Calculated properties

* SrCdO2 [#166], temperature: 600, bands: hse06, carriers: holes, doping: 21: phonons at Γ and the response to a field (r2SCAN) static dielectric constant used in AMSET 17.1, effective polar optical phonon energy ħω_po 56 meV